Computed values

* bare AlN(10-10), ordered monolayer of the phosphonic acid C18H39O3P (R-PO(OH)2 → RPO3H* + H*, R = octadecyl, H* on a surface anion), 4.32 molecules per nm², 2 per cell: BEEF-vdW on rev-vdW-DF2 geometries (remark: this kind of calculation missed its lab check; such changes were mostly too negative; protons moved, so the layer isn't quite the equation's product; the molecules pull a cation off the surface, and may etch it) change in work function after coating, taken as the vacuum-level step with band bending neglected -1.05 eV
* bilayer of H-WSTe (Te-W-S from the bottom) on H-WSTe (S-W-Te from the bottom) sliding from AbA BaB to AbA CbC stacking, sites lettered from the bottom, anions in capitals: optB86b-vdW (remark: not checked against measurements; sensitive to the choice of valence shells) layer-layer binding energy in the AbA BaB registry 27.00 meV/Å^2, activation energy for sliding away from AbA BaB stacking 53.14 meV per unit cell, area-normalized sliding barrier from the AbA BaB state 5.489 meV/Å^2, interlayer sliding barrier starting from AbA CbC stacking 0.22 meV per unit cell, maximum lateral restoring force per unit area for interlayer sliding out of AbA BaB stacking 962 MPa
* bare Ta(110), surface Ta atom (bonded to 10 Ta, and to O of the adsorbate; 0.1 Å above the adsorbate-free surface's top heavy atom; one of 3 alike) beside reacted CO2 (split into CO (on Ta) and O (on Ta)), coverage 0.81 per nm²: r2SCAN on r2SCAN+rVV10 geometries (remark: other products may be lower) initial-state Bader charge of Ta (no core hole) 0.31 e, Bader atomic charge q(Ta) in the core-hole final state, hole charge counted -0.36 e
* monoclinic zirconia in P2₁/c, no. 14, (Mg_Zr–N_O) defect complex, charge 0, spin 1/2, on the O site with 3 Zr at a mean 2.09 Å, about C1 symmetry, nucleus: O with 3 Zr at 2.15 to 2.22 Å and 1 Mg at 2.28 Å, 2.68 Å from the atom with the most spin: PBEsol on HSE06 geometries (remark: the sign means little, as η is near 1) C_Q(¹⁷O) 0.76 MHz
* homogeneous gas reaction in which RuCl₄ and SiH(CH₃)₃ swap ligands to yield RuHCl₃ and SiCl(CH₃)₃: transition-state theory with Eckart tunneling on ωB97M-V//ωB97X-D3(BJ) (remark: not checked against measurements; a ground state's spin is unsure) log10(k_∞/cm³ molecule⁻¹ s⁻¹) at 100 °C -18.4, log10(k_∞/cm³ molecule⁻¹ s⁻¹) at 200 °C -17.6, log10(k_∞/cm³ molecule⁻¹ s⁻¹) at 300 °C -17.1, log10(k_∞/cm³ molecule⁻¹ s⁻¹) at 400 °C -16.7
* gaseous MnCp(C2H4)(CO)2, name: dicarbonyl(cyclopentadienyl)(ethylene)manganese: G0W0@ωB97X-D3(BJ)//ωB97X-D3(BJ) (remark: not checked against measurements) E_B of occupied level 7 (numbered from the HOMO, degenerate levels grouped) 13.5 eV, E_B of occupied level 8 (numbered from the HOMO, degenerate levels grouped) 13.9 eV, E_B of occupied level 9 (numbered from the HOMO, degenerate levels grouped) 14.2 eV, E_B of occupied level 10 (numbered from the HOMO, degenerate levels grouped) 14.3 eV, E_B of occupied level 11 (numbered from the HOMO, degenerate levels grouped) 15.0 eV, E_B of occupied level 12 (numbered from the HOMO, degenerate levels grouped) 15.1 eV
* otherwise H-passivated Si(110) surface, reaction SnH4(g) → SnH3* + H* (dissociative adsorption) at two top atoms that face each other across a trough (bare Si and bare Si), 1.25 nm² cell: rev-vdW-DF2//r2SCAN+rVV10 (remark: not checked against measurements) pre-reaction adsorption energy, negative when bound -0.21 eV, E_rxn (product vs. separated reactants) -2.66 eV
* amorphous In-Ga-Zn oxide (In:Ga:Zn = 3:2:1), Ga atom (bonded to 4 O; 3.80 Å from the defect) at an O vacancy holding two H (charge +2; as one H on metal and a hydroxyl; the missing O was bonded to 1 In, 1 Ga and 1 Zn; nearest metals Zn at 1.9 Å, Ga at 1.9 Å, In at 2.3 Å, Ga at 3.3 Å and In at 3.7 Å): r²SCAN (remark: such values missed their lab check; a learned potential made the glass) C_Q (e²qQ/h) of ⁷¹Ga -18.7 MHz, asymmetry parameter of the nuclear quadrupole interaction 0.14
* GaAs (gallium arsenide), Nᵢ, net spin 0 μB at charge +1 and 1 μB at charge 0, in a metastable form at charge +1: r2SCAN + one-dimensional multiphonon theory with HSE06 coupling (remark: one charge would lose its carrier to a band; such values missed their lab check badly, and real capture can be far faster) hole-capture cross section of the 0 charge state at 300 K, direct multiphonon process 2.8e-17 cm²
* MoCl₅* + SiI₃* → MoCl₄* + SiClI₃* step on the (110) surface of Mo₅Si₃ with Si termination: harmonic transition-state theory on rev-vdW-DF2 (remark: this method missed its lab check on barriers; the saddle has no imaginary mode on a rigid slab; further bonds break past the saddle) log10 of the forward rate constant in site⁻¹ s⁻¹ at 200 °C and unit coverages 2.0, log10 of the forward rate constant in site⁻¹ s⁻¹ at 300 °C and unit coverages 3.8, log10 of the forward rate constant in site⁻¹ s⁻¹ at 400 °C and unit coverages 5.0
* hexagonal lanthanum oxide, (Al_La–Si_La) defect complex, charge -1, C1 symmetry: HSE06 at r2SCAN's lattice (remark: the structure may be metastable in r2SCAN) average distance between the defect Si atom and 2 neighboring O atoms 1.711 Å, average distance between the defect Al atom and 4 neighboring O atoms 1.793 Å
* oxidation of the Si-H bond of Si(SiH₃)₂F-H by H₂O₂ in NH₃-containing aqueous solution, Si(SiH₃)₂F-H modelling Si, 3 further explicit waters, etchant at 1 mol/L, its parts already together, multistep oxidation: B3LYP-D4/C-PCM (remark: this method missed its lab check) Gibbs free energy increase at 25 °C between the two points that define the ωB97M-V barrier 57.1 kJ mol⁻¹
* diffusion of subsurface N toward the Mo(100) surface, the most weakly bound atom of an adsorbed layer of 5.0 N atoms/nm² (4 per cell), with the others left on the surface, from its most stable site 2.15 to 4.3 Å deep to that up to 2.15 Å deep: RPBE + harmonic transition-state theory on rescaled rev-vdW-DF2 geometries and vibrations (remark: not checked against measurements) log₁₀[k(200 °C)/s⁻¹] -7.7, log₁₀[k(300 °C)/s⁻¹] -4.1, log₁₀[k(400 °C)/s⁻¹] -1.5
* Cu(110) clean surface, reaction N2H4 → NHNH2* + H* (dissociative adsorption), 1.08 nm² cell: r2SCAN+rVV10 transition-state interatomic distance of the H–N bond broken in the reaction 1.64 Å, lower bound on the imaginary mode frequency at the first-order saddle point 1064 cm-1
* CH₃CH₂O adsorbed on Ru(0001) precovered with 1.9 chd per nm², 1.59 nm² cell, chd: 1,3-cyclohexadiene: rev-vdW-DF2 (remark: this method missed its lab check on clean surfaces) formation energy (gas-phase references: CH₄, H₂O, H₂) 0.89 eV
* diffusion of the pair of substitutional Mg and a vacancy on Si sites in bulk tetragonal MoSi2: r²SCAN (remark: this method missed its lab check) activation barrier for migration 0.86 eV
* amorphous oxide of In and Ga in the atomic ratio 2:1, O atom (bonded to 3 In and 1 Ga; to 2 In and 1 Ga without the defect; 2.55 Å from the defect) at interstitial H (charge -1; as H on metal; nearest metals In at 1.7 Å, Ga at 2.6 Å, In at 2.8 Å, In at 3.0 Å and In at 3.4 Å): r²SCAN (remark: not checked against measurements; a learned potential made the glass; usually not the lowest form at this charge; includes a lasting rearrangement of the glass; without the cell's charged background, about 0.2 eV higher per unit of positive charge; with the core hole its sign may differ) O 1s XPS binding energy shift (initial-state approximation) referenced to the mean of all O sites in the defect-free film -0.65 eV, initial-state ΔBE(O 1s) vs. the same atom without the defect -0.16 eV
* MgO (magnesium oxide), V_Mg, net spin 1 μB at charge -1 and 0 μB at charge -2: HISS (remark: such values missed their lab check) classical (Franck-Condon) emission energy for radiative electron capture at charge -1 4.57 eV, Franck-Condon photoionization energy for electron release from charge -2 7.56 eV, vertical optical emission energy, defect to valence band, charge -2 before capture 0.25 eV, vertical hole photoionization energy of the defect in charge state -1 3.24 eV
* isolated Ga adatom on clean anatase TiO₂(101): transition-state theory on PBEsol with r2SCAN+rVV10's prefactor (remark: the same calculation in r2SCAN+rVV10 missed its lab check on barriers) site-to-site jump frequency per path along the easiest direction at 25 °C 550000 s⁻¹, site-to-site jump frequency per path along the easiest direction at 100 °C 1.3e+07 s⁻¹, site-to-site jump frequency per path along the easiest direction at 250 °C 4.5e+08 s⁻¹, site-to-site jump frequency per path along the easiest direction at 400 °C 3.2e+09 s⁻¹
* reaction Al(C₂H₅)₃* → Al(C₂H₅)₂* + C₂H₅* on Al/Ni-terminated NiAl(110) precovered with 2.4 acac per nm², 1.64 nm² cell, acac: acetylacetonate: RPBE//rev-vdW-DF2 (remark: the reactant is unbound in this method, so this means little) E_TS − E_IS, with the adsorbed reactant as initial state 0.04 eV
* aqueous conversion of [Sc(HSO4)(H2O)6]²⁺ (capped octahedral, singlet, ligand bound by 1 sulfuryl O, protonated at sulfuryl O) to [Sc(HSO4)(H2O)7]²⁺ (dodecahedral, singlet, ligand bound by 1 sulfuryl O, protonated at sulfuryl O), balanced by liquid water; ligand, in any protonation state: sulfate: PBE0-D3(BJ)/SMD//B3LYP-D4 with no outer waters (remark: not checked against measurements) standard Gibbs energy change (ΔG°, 25 °C) 9.4 kJ mol⁻¹
* alpha-alumina, (Si_Al–Hᵢ) defect complex, net spin 0 μB at charge +2 and 1 μB at charge +1: HISS (remark: it has rearranged away from the named sites; one charge is never the lowest (negative U); the pair isn't bound at some charges; one vibration describes it poorly; from an extrapolated curve; such barriers missed their lab check, and real ones can be far lower) classical barrier to electron trapping by the defect in charge state +2, from configuration-coordinate curves 0.31 eV, E_b (Marcus), electron capture, q = +2 0.17 eV
* amorphous oxide of Ga and Zn in the atomic ratio 1:1, O atom (neighbours Ga at 1.85 Å (which has 4 O), Ga at 1.85 Å (4 O), Zn at 2.21 Å (4 O), Zn at 2.36 Å (5 O)), defect-free, quenched sample 4: HSE06 ΔSCF on r2SCAN geometries (remark: not checked against measurements; a learned potential made the glass) O 1s binding energy relative to the average for oxygen in the defect-free film 0.12 eV
* hydrogenated amorphous silicon carbonitride (a-SiCN:H, 21 at.% H, Si₄₆N₃₂C₂₆H₂₈ cell), reaction Si-H + H2 → Si-H + H2 of one molecule with one Si-H bond, at one 1.49 Å bond picked for a low transition state, with the attacked Si bonded to 1 H, 1 N and 2 C, and the leaving H to 1 Si: r2SCAN on r2SCAN+rVV10 geometries (remark: the same calculation in r2SCAN+rVV10 missed its lab check on reaction energies; the glass is a bond-switching model; this glass's gap and easiest reactions may be those of defects; an exchange, so it measures only a rearrangement of the glass) reaction energy ΔE (from the isolated molecule and bare glass, byproduct released as gas, negative if favorable) 0.00 eV